Simulation summary

compound  system  functional  remark  mean abs(C_Q) of ⁶⁷Zn for 8 sites with Zn as that atom [MHz]  smallest magnitude of C_Q = e²qQ/h for ⁶⁷Zn among 8 sites where the species is Zn [MHz]  8-site maximum of the magnitude of C_Q = eQV_zz/h for Zn-67 where the atom in question is Zn [MHz]  variability (1 SD) in the magnitude of the ⁶⁷Zn QCC (C_Q) across 8 Zn-occupied sites [MHz]  mean abs(C_Q) of ⁶⁷Zn over 5 sites coordinated by 3 O and 1 H [MHz]
amorphous In-Ga-Zn oxide (In:Ga:Zn = 4:2:3)  nearest metal to an H on metal at interstitial H (charge -1)  LAK on r2SCAN geometries  such values missed their lab check; a learned potential made the glass; some sites include a lasting rearrangement of the glass; most sites probably have a lower form  20.9  9.5  34.0  7.2  23.3